First-principles data

the aqueous cleavage of the Si-N bond of Si(NH2)3-NHSi(NH2)3 (a cluster model of silicon nitride) by water, 3 further explicit waters, in pure water, associative path / ωB97M-V/SMD//B3LYP-D4 (remark: this method missed its lab check) / electronic energy of the product complex relative to the separated reactants -112.8 kJ/mol
amorphous SiO2 dried to 1.4 free OH per nm², with strained Si atoms exposed, reaction MoCl5 → MoCl4* + Cl* at a full inhibitor layer of butanethiol (bound by BuSH → C4H9S* + H*; 0.7 per nm²), 1.45 nm² surface unit cell / rev-vdW-DF2//r2SCAN+rVV10 (remark: not checked against measurements; one patch of a glass that a learned potential made; the slab has a lower form) / transition-state energy (relative to the separated reactants) 0.16 eV / activation barrier (from the adsorbed state) 0.89 eV / reaction energy (from the separated reactants to the adsorbed products) -1.04 eV
amorphous Si3N4 surface with 4.3 NH2 nm⁻² and 4.3 NH nm⁻², reaction [C5H7O2]* + Hf(NO3)4 → NO3* + [C5H7O2]Hf(NO3)3 at a full inhibitor layer of acetylacetone (enol) (bound by Hacac + NH2* → C5H7O2* + NH3; 3.4 per nm²), less one molecule per cell,, 1.16 nm² surface unit cell / rev-vdW-DF2//r2SCAN+rVV10 (remark: not checked against measurements; its edge-sharing tetrahedra may be unusually reactive; one patch of a glass that a learned potential made; the separated products may be too high; the slab has a lower form) / reaction energy (from the separated reactants to the separated products) -0.51 eV
the reaction HCO* → CO* + H* on Si-terminated CoSi2(111) / optB88-vdW//rev-vdW-DF2 (remark: the same calculation in rev-vdW-DF2 missed its lab check) / activation barrier from the adsorbed reactant 1.02 eV
the gas-phase dissociative electron attachment e⁻ + SnCl3(SMe) → SnCl3 + SMe⁻ / r2SCAN-D4//ωB97X-D3(BJ) (remark: not checked against measurements) / thermochemical threshold energy at 0 K 0.87 eV
CoCl(ad) + H(ad) → Co(ad) + HCl(ad) on Co(0001) / optB88-vdW//rev-vdW-DF2 (remark: the same calculation in rev-vdW-DF2 missed its lab check; probably too high; no saddle, and the path may rise further) / energy of the proposed path's top above the separately adsorbed reactants 1.88 eV
the gas-phase dissociation InMe(vinyl)⁻ → In(vinyl) + CH3⁻ / ωB97M-V//ωB97X-D3(BJ) (remark: not checked against measurements) / dissociation energy at 0 K 2.44 eV
a-InGaZnO (In:Ga:Zn = 4:1:1), In atom (bonded to 6 O; 3.32 Å from the defect) at an O vacancy (charge +2; the missing O was bonded to 3 In and 1 Ga; nearest metals Ga at 2.1 Å, In at 2.5 Å, In at 2.5 Å, In at 2.6 Å and Zn at 2.8 Å) / r2SCAN (remark: not checked against measurements; a learned potential made the glass; without the cell's charged background, about 0.2 eV higher per unit of positive charge; with the core hole its sign may differ) / initial-state In 1s binding-energy shift (relative to its element's mean in the defect-free film) 0.35 eV / initial-state In 1s binding-energy shift (relative to the same atom without the defect) -0.08 eV
the aqueous oxidation of the Si-H bond of SiH3-H by H2O2, 3 further explicit waters, etchant at 1 mol/L, one-step oxidation / PBE0-D3(BJ)/SMD//B3LYP-D4 (remark: this method missed its lab check) / Gibbs energy barrier at 25 °C (largest rise from the reactants or any minimum reached first) 127.7 kJ/mol / log10 of the Eyring rate per bond in s⁻¹ (25 °C, 1 mol/L of etchant) -9.6
the gas-phase oxidative addition Ir(Me-amd)(CO)2 + HCl → IrH(Me-amd)Cl(CO)2, Me-amd: N,N'-dimethylacetamidinate / ωB97X-D3(BJ) (remark: the path may end in a higher isomer of the product) / reaction entropy at 298 K and 1 bar -168.1 J/(mol K) / zero-point contribution to the reaction enthalpy 12.3 kJ/mol
an isolated pair of neutral He and Co atoms, lowest electronic state found, head-on collision, by centre-of-mass energy / scalar-relativistic r2SCAN (remark: not checked against measurements; r2SCAN's free Co atom has a configuration that isn't the lowest in CCSD(T)) / distance of closest approach (at 1 eV) 1.465 Å / distance of closest approach (at 3 eV) 1.202 Å / distance of closest approach (at 10 eV) 0.962 Å / distance of closest approach (at 30 eV) 0.753 Å / distance of closest approach (at 100 eV) 0.529 Å
gas-phase dissociation ZrF(NMe2)⁻ → Zr(NMe2)⁻ + F / ωB97M-V//ωB97X-D3(BJ) (remark: not checked against measurements) / dissociation energy at 0 K 6.95 eV
amorphous In-Ga-Zn oxide (In:Ga:Zn = 2:1:1), O atom (bonded to 3 In; to 4 In without the defect; 3.02 Å from the defect) at an O vacancy holding two H (charge +2; as one H on metal and a hydroxyl; the missing O was bonded to 1 In, 1 Ga and 1 Zn; nearest metals Ga at 1.8 Å, Zn at 2.1 Å, In at 2.1 Å, Ga at 3.0 Å and Zn at 3.6 Å) / r2SCAN (remark: such values missed their lab check; a learned potential made the glass; includes a lasting rearrangement of the glass) / quadrupole coupling C_Q of ¹⁷O 4.07 MHz / field-gradient asymmetry η 0.08
clean NiSi(010) (Pnma setting, b the shortest axis), surface Si atom (bonded to 4 Ni and Si, and to C of the adsorbate; 0.2 Å above the adsorbate-free surface's top heavy atom) beside reacted AlHMe2 (split into CH4Al (on Ni and Si) and CH3 (on Si)), at a coverage of 0.89/nm² / r2SCAN+rVV10 (remark: the thin slab distorts; the surface is metastable, as it has a lower form; other products may be lower) / shortest bond length Si-Ni 2.26 Å / longest bond length Si-Ni 2.47 Å / bond length Si-Si 2.50 Å / bond length Si-C (to the adsorbate) 1.89 Å
the reaction CH3CH2CH3* → CH3CHCH3* + H* on N/Ti-terminated TiN(100) / r2SCAN+rVV10//rev-vdW-DF2 (remark: the same calculation in rev-vdW-DF2 missed its lab check) / activation barrier from the adsorbed reactant 1.42 eV / energy of the transition state relative to the gas-phase reactant 0.99 eV
4H-silicon carbide, substitutional zinc on the silicon site (Zn_Si), 4H polytype, 1×10²⁰ cm⁻³ neutral defects on hexagonal Si sites, 2 unpaired electrons each / HSE06 (partly with r2SCAN force constants) + T-matrix and Boltzmann transport (remark: the same calculation in r2SCAN missed its lab check; leaves out scattering by the defect's spin or reorientation; rough, as its electronic state depends on the k-points) / mean phonon-defect scattering rate (2 THz) 0.76 ns⁻¹ / mean phonon-defect scattering rate (3 THz) 6.8 ns⁻¹ / mean phonon-defect scattering rate (4 THz) 110 ns⁻¹ / mean phonon-defect scattering rate (6 THz) 120 ns⁻¹ / mean phonon-defect scattering rate (8 THz) 100 ns⁻¹ / mean phonon-defect scattering rate (12 THz) 140 ns⁻¹
the gas-phase ion-pair formation e⁻ + SnMe3(OPh) → SnMe3⁺ + OPh⁻ + e⁻ / r2SCAN-D4//ωB97X-D3(BJ) (remark: not checked against measurements) / thermochemical threshold energy at 0 K 7.00 eV
one tungsten atom on free-standing monolayer 1H-MoTe2 with one molybdenum vacancy / r2SCAN+rVV10 (remark: not checked against measurements; leaving the opening costs more) / barrier to pass through the sheet from its deepest site 7.60 eV
a-In-Ga-O (cation ratio In:Ga = 3:1), In atom (bonded to 6 O; 2.92 Å from the defect) at interstitial H (charge +1; as a hydroxyl; nearest metals In at 2.6 Å, In at 2.7 Å, In at 2.8 Å, In at 2.9 Å and In at 3.0 Å) / LAK on r2SCAN geometries (remark: such values missed their lab check, which had only other elements; a learned potential made the glass; includes a lasting rearrangement of the glass) / quadrupole coupling C_Q of ¹¹⁵In -116 MHz
argutite (germanium dioxide), germanium monovacancy (V_Ge), defects of charge -4 at 1 × 10²⁰ cm⁻³, no scattering by free electrons or holes / r2SCAN + T-matrix and Boltzmann transport (remark: this method missed its lab check on dopants that give free carriers; the defect's scattering is probably a little low; the change in the bonds probably reaches beyond the atoms calculated; a lower structure may have been missed; this charge state may not be the stable one) / lattice thermal conductivity at 300 K (perpendicular to c) 29.8 W/(m K) / lattice thermal conductivity at 300 K (along c) 44.6 W/(m K)
baddeleyite-type hafnium oxide, interstitial titanium atom (Ti_i) / r2SCAN with HSE06 band edges (remark: a lower state may be missing; an unsure finite-size correction; such peaks were too low in GaN) / emission peak if radiative (hole capture at charge +2) 2.27 eV
a-InGaZnO4 cooled at a rate of 270 × 10¹² K/s, In atom (bonded to 6 O at 2.05 to 2.25 Å), non-defective cell, melt-quench realization 8 / HSE06 on r2SCAN geometries (remark: such values missed their lab check, which had only other elements; a learned potential made the glass) / quadrupole coupling C_Q of ¹¹⁵In 227 MHz
Si (silicon), substitutional vanadium impurity, charge -1, spin 1, about Td symmetry, nucleus: Si with 4 Si at 2.35 to 2.36 Å, 5.95 Å from the atom with the most spin, mean of 12 alike / r2SCAN on HSE06 geometries / net spin on the atom (in its Voronoi cell) -0.002 electrons
gas-phase dissociation ZrCp(NH2)2 → ZrCp(NH2) + NH2 / B2GP-PLYP-D3(BJ)//ωB97X-D3(BJ) (remark: not checked against measurements) / bond dissociation energy at 0 K 4.36 eV
single adsorbed molybdenum atom on (111)-oriented rhodium strained 3% in biaxial tension / PBEsol (remark: not checked against measurements) / hopping diffusion barrier in the easiest direction 0.489 eV
a-InGaZnO (In:Ga:Zn = 10:1:1), In atom (bonded to 6 O; 3.39 Å from the defect) at an O vacancy holding one H (charge +1; as H on metal; the missing O was bonded to 2 In, 1 Ga and 1 Zn; nearest metals In at 2.1 Å, Zn at 2.2 Å, In at 2.2 Å, Ga at 2.4 Å and In at 3.6 Å) / r2SCAN (remark: not checked against measurements; a learned potential made the glass; without the cell's charged background, about 0.2 eV higher per unit of positive charge; with the core hole its sign may differ) / initial-state In 1s binding-energy shift (relative to its element's mean in the defect-free film) 0.04 eV / initial-state In 1s binding-energy shift (relative to the same atom without the defect) 0.09 eV
surface reaction PF_ad → F_ad + P_ad on the Ni termination of δ-Ni2Si(100) (unit cell with b < a < c) / harmonic transition-state theory on optB88-vdW//rev-vdW-DF2 (remark: the same calculation in rev-vdW-DF2 missed its lab check on barriers; the surface itself rearranges) / log10 of the backward rate constant in s⁻¹ (300 °C, per site at unit coverages) 1.7
SiH3(NMe2) adsorbed on bare Ni(111), coverage 1.20 per nm², reacted: split into SiC2H8N (on Ni) and H (on Ni), 1 Si-H bond opened / r2SCAN+rVV10 / net Bader charge on the adsorbate's original atoms -0.01 e / work function change on adsorption -1.00 eV / magnitude of the adsorbate's Hirshfeld spin moment 0.04 μB
reaction Ru(chd)* → Ru* + chd* on Al-terminated RuAl(100), chd: 1,3-cyclohexadiene / rev-vdW-DF2 (remark: this method puts whole depositions too far uphill) / reaction energy (each species adsorbed separately) 0.91 eV
La2O3 (P-3m1), A-type structure, in tension along [0001], other stresses relaxed / r2SCAN (remark: on a k-mesh that may miss the band edges) / theoretical band gap (at 12.5% tensile strain) 4.24 eV / theoretical band gap (at 15% tensile strain) 4.26 eV / theoretical band gap (at 16.2% tensile strain) 4.28 eV / theoretical band gap (at 17.5% tensile strain) 4.30 eV
gaseous BH2(NH3)⁻, singlet, in loosely held pieces, anion of: amminedihydridoboron / ωB97X-D3(BJ) / zero-point energy 1.340 eV / lowest harmonic wavenumber 216 cm-1 / highest harmonic wavenumber 3644 cm-1
a-InGaZnO (In:Ga:Zn = 2:3:1), O atom (bonded to 1 In, 1 Ga and 1 Zn; 2.90 Å from the defect) at an O vacancy holding one H (charge -1; as H on metal; the missing O was bonded to 1 In and 2 Ga; nearest metals Ga at 1.8 Å, Ga at 1.8 Å, In at 2.1 Å, Ga at 3.6 Å and Ga at 3.6 Å) / r2SCAN (remark: not checked against measurements; a learned potential made the glass; it may ionize in a larger cell; metals trap two of the electrons, and in HSE06 such forms are almost never as stable as charge +1; without the cell's charged background, about 0.2 eV higher per unit of positive charge; with the core hole its sign may differ) / initial-state O 1s binding-energy shift (relative to its element's mean in the defect-free film) -0.24 eV / initial-state O 1s binding-energy shift (relative to the same atom without the defect) 0.00 eV